* 2H-MoS₂, Hᵢ–Re_Mo pair, 2H polytype, at the measured lattice, charge 0, atom: Re with 6 S at 2.33 to 2.87 Å, part of the defect: r2SCAN ΔSCF (remark: such values missed their lab check, which had only other elements; the frozen core may make Re's shifts too large) Re 4f XPS chemical shift vs. Re on the Mo site (q = +1) -1.35 eV, Re 4f BE shift due to initial-state effects, relative to the Re-on-Mo defect at q = +1 -1.31 eV, core-hole screening contribution to the Re 4f binding-energy shift with respect to substitutional Re_Mo with charge +1 -0.04 eV